Simulation summary

Cd2SeTe(1 0 0) surface (P4/nmm), thickness t = 8.3 Å | r2SCAN+D4 | ionization energy: 5.1 eV
In2Ga2P3As, film, in (11-20) orientation,, ~10 Å thick, indexed on the ordered crystal's axes, outermost As replaced by Sb | HISS | ionization energy: 5.6 eV
Cs2Li3Br5 (C2/m), (010) surface, 4.3 Å film | DFT-r2SCAN | ionization energy: 6.8 eV
Ge(1 0 0) surface (P4_2/mnm), film thickness: 11.2 Å, termination: H | DFT (LDA) | ionization energy: 5.1 eV
Zn6S5Se(1 0 0) surface (C2), thickness t = 5.7 Å | DFT (LDA) | ionization energy: 5.9 eV
BaAg2GeS4(0 0 1) surface (I222), thickness t = 15.9 Å | DFT-HSE06 | ionization energy: 5.6 eV
Li4BaBi2 (R-3m), (10-11) surface, 12.4 Å film | r2SCAN+D3(BJ) | ionization energy: 3.2 eV
Sn2Si5C(0 1 0) surface (Cm), thickness t = 3.9 Å | DFT-HSE06 | ionization energy: 4.9 eV
BaVSn2F8(0 1 0) surface (P-1), thickness t = 16.5 Å | DFT-HSE06 | ionization energy: 4.2 eV
Hf3SnS8 (P2/m), sheet, 2 layers | rev-vdW-DF2 | ionization energy: 6.7 eV
ZrRhAs(1 1 0) surface (F-43m), thickness t = 10.7 Å | WC | ionization energy: 3.7 eV
CdHg2S3(1 0 0) surface (Imm2), thickness t = 10.4 Å | DFT-r2SCAN | ionization energy: 5.9 eV
PtSnMoS6 (P312), 2D sheet, N = 2 layers | DFT-r2SCAN (remark: doubtful: the cells may differ in a second way, such as a distortion that only some of them made, so their differences needn't come from the stated change) | ionization energy: 5.8 eV
ZnVO3 (Cmcm), (010) surface, 10.2 Å film | DFT-r2SCAN | ionization energy: 5.7 eV
GaP(0 0 1) surface (P4_2/mnm), thickness t = 7.7 Å | DFT-r2SCAN | ionization energy: 5.7 eV; vs lab value: GaP (F-43m): ionisation energy 6.05 eV
SrAu2SiSe4(0 1 0) surface (I222), thickness t = 15.4 Å | HISS | ionization energy: 6.1 eV